r2SCAN predicts that indium (In) in Fm-3m, #225 has an E_f of 0.00 eV per atom.
r2SCAN predicts that the (001) Ba2NbO4 surface in I4/mmm, #139 has a molecular N2 adsorption energy (DFT, r2SCAN) of -0.56 eV.